Computed values

* alpha-Ga₂O₃ in #167: DFT (r2SCAN) mass density 6.46 g/cc, signed distance to the hull of all other phases (positive above) 18 meV per atom, cohesive energy (E_coh) 4.91 eV/atom [experimental value: density 6.4762 g/cm³ (α (corundum), 297 K, X-ray density); Ga2O3 (C2/m): cohesive energy 4.94 eV per atom (heats of formation)]